DFT results

amorphous indium gallium zinc oxide with an atomic ratio of In:Ga:Zn = 4:1:1, O atom (bonded to 2 In and 1 Ga at 1.79 to 2.22 Å), defect-free, quenched sample 5 by r2SCAN with semicore states (remark: such values missed their lab check; a learned potential made the glass; the sign means little, as η is near 1) → quadrupole coupling C_Q of ¹⁷O -3.69 MHz
a free-standing (110) film of 10 cation layers cut from rock salt (Fm-3m) GaN, 2×2 cell, with 5 H2O taken up on each face per 50 Å² cell by r2SCAN+rVV10 (remark: the same calculation in HSE06 missed its lab check; sensitive to the arrangement of H; the k-mesh can miss a band edge) → ionisation energy (from the bulk band edge, mean of both faces) 3.50 eV
Al-for-Si substitution at the (114)[1-10] symmetric tilt grain boundary in WSi2 with the C11b structure, one solute atom per 0.82 nm² by DFT-r2SCAN (remark: not checked against measurements) → free-surface segregation energy from a substitutional site in bulk WSi2 (negative if bound) (solute at its most stable site on either fracture surface) 0.20 eV
Mn in fcc Ir (at the Σ3 (112)[1-10] STGB), substituting for Ir, 2.76 solute atoms per nm² by DFT-PBEsol → magnetic moment of the Mn solute 2.62 μB
Ru(0001), with a quarter layer of O in hcp hollows (2×2), C atom (in C4H11NSi; bonded to 3 H and C; 3.3 Å above the adsorbate-free surface's top heavy atom) of reacted SiH3(NEt2) (split into C4H11NSi (on O and Ru) and 2 × H (on Ru)), coverage 0.99 per nm² by PBEsol ΔSCF on r2SCAN+rVV10 geometries (remark: not checked against measurements; other products may be lower; the hole is probably overscreened in this small cell) → core-level C 1s binding-energy shift (relative to C bonded to 3 H and C in gaseous SiH3(NEt2), after adding the adsorbate-free surface's work function) -0.26 eV
amorphous indium gallium zinc oxide with an atomic ratio of In:Ga:Zn = 1:2:1, O atom (bonded to 1 Ga and 3 Zn; 3.68 Å from the defect) at an O vacancy (charge +2; the missing O was bonded to 1 In, 2 Ga and 1 Zn; nearest metals In at 2.2 Å, Ga at 2.3 Å, Ga at 2.3 Å, Zn at 2.4 Å and Ga at 3.2 Å) by DFT-r2SCAN (remark: such values missed their lab check; a learned potential made the glass; includes a lasting rearrangement of the glass) → quadrupole coupling C_Q of ¹⁷O -3.35 MHz, field-gradient asymmetry η 0.52
reaction in which the F⁻ anion, accompanied by the NH4⁺ cation, splits the Si–C bond of Si(OH)2F–CH3 (a cluster model of a low-dielectric-constant organosilicate) in water, 3 further explicit waters, etchant at 1 mol/L, its parts already together, associative path by r2SCAN-D4/SMD//B3LYP-D4 (remark: this method missed its lab check) → Gibbs energy of the reactant complex relative to the separated reactants (25 °C) 3.6 kJ/mol, Gibbs energy of the first transition state relative to the separated reactants (Si-F forms, 25 °C) 31.0 kJ/mol, Gibbs energy of the intermediate relative to the separated reactants (adduct, 25 °C) 18.8 kJ/mol, Gibbs energy of the second transition state relative to the separated reactants (Si-C breaks and H transfer, 25 °C) 153.4 kJ/mol, Gibbs energy of the product complex relative to the separated reactants (25 °C) -90.1 kJ/mol
SiC (No. 216), Si-on-C substitution in the Si core of the 90° partial dislocation (Shockley type), Burgers vector 1/6⟨112⟩, line along ⟨110⟩, glide plane (111), core structure: glide set, with the double-period reconstruction, one defect per 12.3 Å of line by DFT-r2SCAN → distance from Si to its nearest atom (at the core, charge 0) 2.19 Å, Löwdin charge of Si (at the core, charge 0) -0.23 e, distance of its best site from the core's centre (charge 0) 3.1 Å, excess Voronoi volume of its best site in the clean core (charge 0) 11.9 %